Simulation summary

We ran r2SCAN meta-GGA on monoclinic SrAg2GeSe2S2 [C2] and found that its field gradient Vzz (Ag) is -12.1 ×10²¹ V/m², its field gradient's asymmetry (Ag) is 0.80, its field gradient Vzz (Sr) is -3.07 ×10²¹ V/m², its field gradient's asymmetry (Sr) is 0.21, its quadrupole coupling size (Sr) is 22.7 MHz and its highest NQR line (Sr) is 3.76 MHz. When orthorhombic Zn3In [Cmcm] is calculated with r2SCAN meta-GGA, the field gradient Vzz (In) is -4.28 ×10²¹ V/m², the field gradient's asymmetry (In) is 0.43, the quadrupole coupling size (In) is 79.9 MHz and the highest NQR line (In) is 13.1 MHz.